Computed values

Σ55 (9-52)[11-2] symmetric tilt grain boundary in fcc Cu / r2SCAN / d_min(Cu-Cu): 2.31 Å